First-principles data

r²SCAN+rVV10 run on polar orthorhombic (Pca21) HfO2 with Ce on 6.25% of the cation sites, clamped to the polar phase's (111) plane at +2% biaxial strain, in its own lowest orientation, one quasi-random Hf30Ce2O64 cell finished: average effective coordination number of Ce = 6.6, average bond length of Ce = 2.271 angstrom, average effective coordination number of Hf = 6.7, average bond length of Hf = 2.144 angstrom, average effective coordination number of O = 3.4, average bond length of O = 2.149 angstrom
r²SCAN+rVV10 run on t-phase HfO₂ (space group P42/nmc) with 12.5 cation% Ce, σ = 0, single SQS configuration, Hf₂₈Ce₄O₆₄ (remark: the tetragonal cell is distorted, and is tetragonal only on average) finished: average effective coordination number of Ce = 7.6, average bond length of Ce = 2.311 angstrom, average effective coordination number of Hf = 6.7, average bond length of Hf = 2.135 angstrom, average effective coordination number of O = 3.4, average bond length of O = 2.152 angstrom
r²SCAN+rVV10 run on tetragonal (P42/nmc) HfO2 with Ce on 6.25% of the cation sites, stress-free, one quasi-random Hf30Ce2O64 cell finished: average effective coordination number of Ce = 7.6, average bond length of Ce = 2.290 angstrom, average effective coordination number of Hf = 6.6, average bond length of Hf = 2.142 angstrom, average effective coordination number of O = 3.3, average bond length of O = 2.150 angstrom
r²SCAN+rVV10 run on t-phase ZrO₂ (space group P42/nmc) with 6.25 cation% Ce, lattice-matched to the polar phase's (111) plane under -2% biaxial strain, own minimum-energy orientation, cation disorder from a single Zr₃₀Ce₂O₆₄ SQS finished: average effective coordination number of Ce = 7.6, average bond length of Ce = 2.289 angstrom, average effective coordination number of Zr = 6.7, average bond length of Zr = 2.150 angstrom, average effective coordination number of O = 3.3, average bond length of O = 2.157 angstrom